DFT results

the aqueous conversion of [WF2(OH)2(H2O)2] (distorted octahedral, triplet) to [WF2(OH)2(H2O)] (trigonal bipyramidal, triplet), balanced by liquid water by r²SCAN-D4/SMD//B3LYP-D4 with no outer waters (remark: not checked against measurements) => ΔG°(25 °C) 17.0 kJ mol⁻¹
the aqueous conversion of [Ce(C2H3O2)2(OH)(H2O)3] (distorted dodecahedral, doublet, ligand bound by 4 carboxyl O) to [Ce(C2H3O2)2(OH)(H2O)3] (pentagonal bipyramidal, doublet, ligand bound by 3 carboxyl O), ligand, in any protonation state: acetate by PBE0-D3(BJ)/SMD//B3LYP-D4 with no outer waters (remark: not checked against measurements) => ΔG°(25 °C) -1.3 kJ mol⁻¹
aqueous conversion of [Fe(NO3)2(H2O)3] (pentagonal bipyramidal, quintet, ligand bound by 4 O) to [Fe(NO3)2(H2O)2] (octahedral, quintet, ligand bound by 4 O), balanced by liquid water; ligand, in any protonation state: nitrate by ωB97M-V/SMD//B3LYP-D4 with no outer waters (remark: not checked against measurements) => ΔG°(25 °C) 20.1 kJ mol⁻¹
aqueous conversion of [Pb(C3H3O4)(H2O)3]⁺ (roughly square pyramidal, singlet, ligand bound by 2 carboxyl O, protonated at carboxyl O) to [Pb(C3H3O4)(H2O)2]⁺ (seesaw, singlet, ligand bound by 2 carboxyl O, protonated at carboxyl O), balanced by liquid water; ligand, in any protonation state: malonate by LC-ωPBE-D3(BJ)/SMD//B3LYP-D4 with no outer waters (remark: not checked against measurements) => ΔG°(25 °C) -3.3 kJ mol⁻¹